The (010) surface of GaAl4P2Sb3 (Cm) (6.2 Å film) was studied in rev-vdW-DF2, where its electron affinity equals 5.05 eV.
Within r2SCAN+D3(BJ), the (010) face of Ca2MgS3 (Immm) (13.8 Å film) is found to have an electron affinity of 2.04 eV.
Within r²SCAN, the (100) face of GePtS (Pca2_1) (11.7 Å film) is found to have an electron affinity of 4.96 eV.
A thin film exposing the (100) face of AsCuSe2 (about 8 Å thick (on the ordered crystal's own axes), with Bi for the outermost As) was studied in HSE, where its electron affinity equals 3.87 eV.
Within HISS, a neutral V_O center (1-fold site) in a sheet of CoMoO6Te (36-atom cell) (remark: not the ground state; doubtful) is found to have an electron affinity of 4.41 eV.
The (100) face of BiMgRb (P4/nmm) (4.9 Å film) was studied in revTPSS, where its electron affinity equals 1.87 eV.
The (10-10) face of Al2GaP3 (P31m) (5.8 Å film) was studied in GGA-PBEsol, where its electron affinity equals 4.59 eV.
Within r²SCAN, an atomically thin sheet of H3HgP (P2_1/m) (2 layers) is found to have an electron affinity of 2.77 eV.
The (110) face of Cl6CsV (F-43m) (14.2 Å film) was studied in GGA-PBEsol, where its electron affinity equals 6.20 eV.
The (101) face of BeCu2I4 (I-42m) (21.0 Å film) was studied in GGA-PBEsol, where its electron affinity equals 2.74 eV.
Within HSE12, the (100) face of AsCuIn2Te2 (I-4m2) (4.4 Å film) is found to have an electron affinity of 3.63 eV.
The (110) face of CuH2K (C2/m) (12.5 Å film) was studied in GGA-PBEsol, where its electron affinity equals 1.70 eV.
The (10-10) surface of ScGaAl2O6 (P-3m1) (8.2 Å film) was studied in HSE, where its electron affinity equals 3.15 eV.
Within HSE06@PBE, the (010) face of GeHfO4 (Cmmm) (9.9 Å film) is found to have an electron affinity of 5.49 eV.
The (010) face of Ga2SSe2 (Cm) (7.5 Å film) was studied in r²SCAN, where its electron affinity equals 3.76 eV.
Within HSE, the (001) face of Cl2IRbSn (P2_1/m) (8.2 Å film) is found to have an electron affinity of 2.65 eV.